Computed values

ωB97M-V//ωB97X-D3(BJ) run on gas-phase dissociation GaCl2(SMe)⁻ → GaCl(SMe) + Cl⁻ (remark: not checked against measurements) finished: D(0 K) = 2.13 eV
ωB97M-V//ωB97X-D3(BJ) run on gas-phase dissociation CH2ClCH2Cl⁻ (in loosely held pieces) → CH2Cl⁻ + CH2Cl, parent molecule: 1,2-dichloroethane (remark: not checked against measurements) finished: D(0 K) = 3.53 eV
ωB97M-V//ωB97X-D3(BJ) run on gas-phase dissociation Ti(CH2SiMe3)Cl3⁻ → Ti(CH2SiMe3)Cl2⁻ + Cl (remark: not checked against measurements) finished: D(0 K) = 4.81 eV
ωB97M-V//ωB97X-D3(BJ) run on gas-phase cleavage of the parent ion HONO⁺ into the fragment ion N(OH)⁺ and atomic O, parent molecule: nitrous acid (remark: not checked against measurements) finished: D(0 K) = 4.41 eV
ωB97M-V//ωB97X-D3(BJ) run on the gas-phase dissociation Mg(SiH3)Cl⁻ → MgCl⁻ + SiH3 (remark: not checked against measurements) finished: D(0 K) = 1.75 eV
ωB97M-V//ωB97X-D3(BJ) run on C6H6 elimination from gaseous Mo(C6H6)(CO)3⁺ yielding Mo(CO)3⁺ (remark: not checked against measurements) finished: D(0 K) = 3.40 eV
ωB97M-V//ωB97X-D3(BJ) run on gas-phase dissociation TiCpMe3⁻ → TiCpMe2 + CH3⁻ (remark: not checked against measurements) finished: D(0 K) = 3.02 eV
ωB97M-V//ωB97X-D3(BJ) run on the gas-phase dissociation C7F8⁻ → C6F5 + CF3⁻, parent molecule: octafluorotoluene (remark: not checked against measurements) finished: D(0 K) = 3.67 eV
ωB97M-V//ωB97X-D3(BJ) run on gas-phase dissociation Co(OAc)⁺ → Co + OAc⁺ (rearranged) (remark: not checked against measurements) finished: D(0 K) = 4.41 eV
ωB97M-V//ωB97X-D3(BJ) run on the gas-phase dissociation HfEt⁺ (rearranged) → Hf + C2H5⁺ (remark: not checked against measurements; spin-contaminated; an atom's spin-orbit lowering may be too small) finished: D(0 K) = 4.44 eV
ωB97M-V//ωB97X-D3(BJ) run on the gas-phase dissociation InCl3(NHMe2)⁺ (in loosely held pieces) → InCl3⁺ + HNMe2 (remark: not checked against measurements) finished: D(0 K) = 3.31 eV
ωB97M-V//ωB97X-D3(BJ) run on gas-phase dissociation SiCl2(py)⁺ → SiCl(py) + Cl⁺, py: pyridine (remark: not checked against measurements) finished: D(0 K) = 9.91 eV
ωB97M-V//ωB97X-D3(BJ) run on gas-phase dissociation SiF(NMe2)3⁺ → SiF(NMe2)2 + NMe2⁺ (remark: not checked against measurements; a ground state's spin is unsure; the ion is taken intact, though it has a lower isomer) finished: D(0 K) = 5.63 eV
ωB97M-V//ωB97X-D3(BJ) run on the gas-phase dissociation Ru(EtCp)⁺ → Ru + EtCp⁺ (remark: not checked against measurements; an atom's spin-orbit lowering may be too small; a ground state's spin is unsure) finished: D(0 K) = 5.68 eV
ωB97M-V//ωB97X-D3(BJ) run on gas-phase dissociation SiMe2(tBu)⁻ → SiMe2 + tBu⁻ (remark: not checked against measurements) finished: D(0 K) = 3.35 eV
ωB97M-V//ωB97X-D3(BJ) run on gas-phase cleavage of the parent ion SiCl2BrI⁺ into the fragment ion SiCl2Br⁺ and atomic I (remark: not checked against measurements) finished: D(0 K) = 0.93 eV
ωB97M-V//ωB97X-D3(BJ) run on CH3OO⁻(g) → O2(g) + CH3⁻(g), parent molecule: methylperoxyl radical (remark: not checked against measurements) finished: D(0 K) = 2.33 eV
ωB97M-V//ωB97X-D3(BJ) run on reaction PbI2⁺(g, rearranged) → PbI(g) + I⁺(g) (remark: not checked against measurements) finished: D(0 K) = 3.88 eV
ωB97M-V//ωB97X-D3(BJ) run on dissociation of gaseous CoCl2(C2H4)⁺ into CoCl(C2H4) and Cl⁺ (remark: not checked against measurements; a ground state's spin is unsure) finished: D(0 K) = 6.45 eV
ωB97M-V//ωB97X-D3(BJ) run on the gas-phase dissociation CoCp(CO)2⁻ → CoCp(CO)⁻ + CO (remark: not checked against measurements; unsure, as CCSD(T) disagrees; the double hybrid and the other functionals disagree; spin-contaminated) finished: D(0 K) = 0.82 eV
ωB97M-V//ωB97X-D3(BJ) run on gas-phase dissociation C2F5CH=CH2⁺ → CF3CFCHCH2⁺ + F, parent molecule: 3,3,4,4,4-pentafluoro-1-butene (remark: not checked against measurements) finished: D(0 K) = 2.03 eV
ωB97M-V//ωB97X-D3(BJ) run on the gas-phase dissociation HfFCl2⁻ → HfFCl + Cl⁻ (remark: not checked against measurements) finished: D(0 K) = 2.84 eV
ωB97M-V//ωB97X-D3(BJ) run on gas-phase dissociation GeH2(OMe)2⁻ → GeH2(OMe) + OCH3⁻ (remark: not checked against measurements; the ion is at best metastable) finished: D(0 K) = 1.94 eV
ωB97M-V//ωB97X-D3(BJ) run on the gas-phase dissociation CH2FCH=CH2⁻ (in loosely held pieces) → CH2FCHCH⁻ + H, parent molecule: 3-fluoropropene (remark: not checked against measurements; the ion is at best metastable) finished: D(0 K) = 3.27 eV